First-principles data

## a-In-Ga-O (cation ratio In:Ga = 1:2), Ga atom (neighbours O at 1.80, 1.80 and 1.85 Å; nearest metal Ga at 3.18 Å; 1.88 Å from the defect) at an O vacancy with one H 3.7 Å away (charge 0; as H on metal; the missing O was bonded to 3 Ga; the metals nearest to the vacant site are Ga at 1.8 Å, Ga at 1.9 Å, In at 2.7 Å, Ga at 2.9 Å and Ga at 3.8 Å)
HSE06 on r2SCAN geometries results
remark: a learned potential made the glass; this form is never the stable one in HSE06
net s spin on the atom (in its PAW sphere): 0.014 electrons
net p spin on the atom (in its PAW sphere): 0.022 electrons
net d spin on the atom (in its PAW sphere): 0.009 electrons

## amorphous In-Ga oxide (In:Ga = 1:1), H atom (neighbours Ga at 1.63 Å (which has 3 O), In at 1.99 Å (4 O); nearest O at 2.45 and 2.65 Å) at an O vacancy holding one H (charge 0; as H on metal; the missing O was bonded to 1 In and 2 Ga; nearest metals In at 2.1 Å, Ga at 2.1 Å, Ga at 2.2 Å, Ga at 3.1 Å and In at 3.4 Å)
r²SCAN results
remark: a learned potential made the glass; this form is never the stable one in HSE06
net s spin on the atom (in its PAW sphere): 0.006 electrons

## amorphous InGaZnO4, Zn atom (neighbours O at 1.92, 2.00, 2.01 and 2.02 Å; nearest metal Zn at 2.92 Å; 3.98 Å from the defect) at an O vacancy with one H 2.9 Å away (charge 0; as H on metal; the missing O was bonded to 3 In and 1 Ga; the metals nearest to the vacant site are In at 1.8 Å, In at 2.2 Å, Ga at 2.2 Å, In at 3.4 Å and In at 3.6 Å)
LAK on r2SCAN geometries results
remark: a learned potential made the glass; it may ionize in a larger cell; this form is never the stable one in HSE06
net s spin on the atom (in its PAW sphere): 0.003 electrons
net p spin on the atom (in its PAW sphere): 0.002 electrons
net d spin on the atom (in its PAW sphere): 0.001 electrons

## a-Ga-Zn-O (cation ratio Ga:Zn = 1:5), Zn atom (neighbours O at 1.95, 1.99 and 2.01 Å; H at 1.74 Å; nearest metal Zn at 2.89 Å; 1.74 Å from the defect) at an O vacancy holding one H (charge 0; as H on metal; the missing O was bonded to 1 Ga and 2 Zn; nearest metals Ga at 1.6 Å, Zn at 1.9 Å, Zn at 1.9 Å, Zn at 2.9 Å and Ga at 3.2 Å)
HSE06 on r2SCAN geometries results
remark: a learned potential made the glass; it may ionize in a larger cell; this form is never the stable one in HSE06
net s spin on the atom (in its PAW sphere): -0.004 electrons
net p spin on the atom (in its PAW sphere): 0.002 electrons
net d spin on the atom (in its PAW sphere): 0.017 electrons

## a-Ga-Zn-O (cation ratio Ga:Zn = 1:1), Ga atom (neighbours O at 1.84, 1.85, 1.85 and 1.89 Å; nearest metal Zn at 3.19 Å; 4.93 Å from the defect) at an O vacancy holding one H (charge 0; as H on metal; the missing O was bonded to 1 Ga and 3 Zn; nearest metals Zn at 1.8 Å, Zn at 1.9 Å, Ga at 1.9 Å, Ga at 2.9 Å and Zn at 3.0 Å)
r²SCAN results
remark: a learned potential made the glass; it may ionize in a larger cell; this form is never the stable one in HSE06
net s spin on the atom (in its PAW sphere): 0.009 electrons
net p spin on the atom (in its PAW sphere): 0.004 electrons
net d spin on the atom (in its PAW sphere): 0.001 electrons